formula	symmetry	case	functional	remark	result	experiment
Ag2CuTaTe4	P-42m	-	r2SCAN	-	shear modulus G 13 GPa; Young's modulus (Y) 33 GPa	-
Zn2NCl	Pna2_1, #33	-	r2SCAN	-	density 4.44 g/cc; energy above the lowest-energy combination of other phases -109 meV/atom; crystal binding energy relative to isolated atoms 2.90 eV/atom	-
InAs(331) surface	-	-	r2SCAN	-	surface energy γ 0.77 J/m^2	InAs (F-43m): surface energy = 0.43 J/m² (single crystal, (110) face, indentation)
Hf2CS MAX phase	-	-	r2SCAN	-	intrinsic resistivity at 300 K 14.2 μΩ-cm	-
Ti2VO5	C2/c, #15	-	r2SCAN	-	shear modulus G 88 GPa; Young's modulus (Y) 230 GPa	-
K2FeO4	Pnma, #62	-	Boltzmann equation in r²SCAN+U	-	r2SCAN+U average phonon linewidth-to-frequency ratio at 300 K 22.7 %	-
PtSeO4	P4_2/m, #84	-	HSE06	-	lattice thermal conductivity along the a axis at 300 K from the Boltzmann transport equation with HSE06 14.83 W/(m K); HSE06 phonon thermal conductivity in the b direction at 300 K from Boltzmann transport theory 14.83 W/(m K); lattice thermal conductivity along the c axis at 300 K (BTE, HSE06) 16.71 W/(m K); phonon mean free path at 50% cumulative lattice thermal conductivity at 300 K (BTE, HSE06) 63.0 nm; directionally averaged lattice thermal conductivity κL of the isotopically pure crystal at 300 K from the HSE06 phonon BTE 15.68 W/(m K); relative weight of the four-phonon channel in the scattering of phonons that carry heat, from HSE06-based Boltzmann transport at 300 K 15.2 %	-
RbOs2O6 beta-pyrochlore	-	-	r2SCAN	-	C* 33; L* value 59; a* (+ red, − green) 32; b* 9; fraction of incident solar radiation absorbed by a flat surface 55 %; visible light transmittance of a film 10 nm thick 74 %	-
Mg2CdO3	Cmc2_1, #36	temperature: 300, mass of: Cd, mass: 24.3	Boltzmann equation in r²SCAN, with Cd's mass set to 24.3	-	orientation-averaged phonon thermal conductivity at 300 K from the Boltzmann transport equation using r²SCAN and a modified mass for one element 35.26 W/(m K); lattice thermal conductivity along the most conductive direction at 300 K (BTE, r2SCAN, atomic mass of one element changed) 42.44 W/(m K); lattice thermal conductivity along the least conductive direction at 300 K (BTE, r2SCAN, one element's atomic mass modified) 29.94 W/(m K); lattice thermal conductivity anisotropy κ_max/κ_min at 300 K with one element's mass changed (BTE, r2SCAN) 1.42; orientationally averaged lattice thermal conductivity κl at 300 K with monoisotopic elements and mass substitution on one species (Peierls–Boltzmann equation, r2SCAN) 36.62 W/(m K); mean relative phonon linewidth at 300 K (BTE, r2SCAN, one element's mass changed) 0.65 %	-
TlBiTe2	R-3m, #166	-	r2SCAN	-	formation energy per atom -0.36 eV/atom	-
ZnGaAlS4	I-4, #82	-	r2SCAN	-	average electron effective mass 0.29 mₑ	-
Sc4O4TeS2	Amm2, #38	-	r2SCAN	-	formation energy per atom -2.84 eV/atom	-
NiAs-type TiSb	P63/mmc	-	r²SCAN+rVV10	the magnetic order is undecided	highest magnetic moment on any atom 0.29 μ_B; μ_0M_s 0.00 T; absolute value of the spin polarization at EF 0.00 %; ferromagnetic stabilization energy relative to the lowest competing magnetic order -2 meV per magnetic atom	-
chalcopyrite AgAlSe2	I-42d, #122	-	DD-r²SCANH with spin-orbit coupling	-	smallest vertical gap relative to the band gap Eg, both from DD-r2SCANH 0.00 eV	-
Fe7InN2	Fm-3m, #225	-	r2SCAN	-	average volume per atom 11.4 Å^3/atom	-
monoclinic Cu2GeS3	Cc	-	r²SCAN's bands fitted to HSE06's (with spin-orbit coupling)	-	electronic band gap used (HSE06 hybrid functional, spin-orbit effects included) 1.20 eV	-